tetragonal Rh3Co5 (I-4m2, tetragonal) | PBEsol+DMFT | largest lasting moment of a d shell in the paramagnet: 1.000 μB | largest instantaneous moment of a d shell: 1.734 μB | mass enhancement of the quasiparticles: 2.297